Simulation summary

ordered Ge0.5Si0.5O2 (space group I41md)
functional: PBEsol
volume: 9 Å³ per atom

Al3N2As (space group Imm2), (100) surface, 9.9 Å film
functional: PBEsol
remark: doubtful: it includes the strain energy of another functional's geometry
surface energy: 1.0 J/m²

L12 trinickel silicide (111) surface, 4.0 Å thick layer
functional: PBE
remark: doubtful: it includes the strain energy of another functional's geometry
surface energy: 1.8 J/m²

MoAs2 (space group C2/m), (100) surface, 3.9 Å film
functional: r2SCAN
surface energy: 1.2 J/m²

wurtzite tin monocarbide (11-20) surface, hydrogen-terminated film, 5.3 Å thick
functional: HSE06@PBE
electron affinity: 1.7 eV

ordered Sn0.5Ge0.5 (11-20) surface (space group P63mc), hydrogen-terminated film, 8.6 Å thick
functional: PBE+D3(BJ)
calculated band gap: 1.2 eV

1T-PtSe2 (space group P-3m1), sheet, 1 layer
functional: LDA
ionization potential: 5.9 eV

hcp gold (space group P63/mmc)
functional: LDA
density of states within about 0.2 eV of the Fermi level: 0.302 states/eV per atom
mean Fermi velocity: 12.86 10⁵ m/s

ordered CdS0.5Se0.5 (100) surface (space group Pmn21), 6.3 Å thick layer
functional: HSE06@PBE
calculated band gap: 2.4 eV

Ge2 Sb1 Sc1 Te5 (space group P3m1), neutral Te vacancy defect (next to 3 Sc), 36-atom supercell
functional: LDA
largest spin moment on one atom: 0.000 μB

ordered Mo0.5W0.5O3 (space group Amm2)
functional: r2SCAN
shear modulus (Hill average): 59.78 GPa
Young's modulus (Hill average): 155.5 GPa
Poisson's ratio (Hill average): 0.300
longitudinal speed of sound in a polycrystal: 6.154 km/s
transverse speed of sound in a polycrystal: 3.287 km/s
elastic Debye temperature: 452.5 K

C1 Ge2 N8 Si3 (space group Pm)
functional: SevenNet-l3i5 (machine-learned potential)
remark: doubtful: the cell and its end members may not have kept one structure
energy of mixing from Ge3Si3N8 and C3Si3N8 in the Pm structure: -5.351 meV/atom

γ-TeO2 (space group P212121), (001) surface, 13.2 Å film
functional: PBE
electron affinity: 3.9 eV

NbMoN2 (space group Pmm2), W substituting for Nb, 1 in 8
functional: r2SCAN
density of states within about 0.4 eV of the Fermi level: 0.405 states/eV per atom

ordered InAlSe1.5Te1.5 (space group Pm)
functional: PBE+D3(BJ)
calculated band gap: 0.0 eV

Hf2Ti2C3N (space group R3m), B substituting for C (site 2 of 3), 8.33% B
functional: PBEsol
density of states within about 0.4 eV of the Fermi level: 0.198 states/eV per atom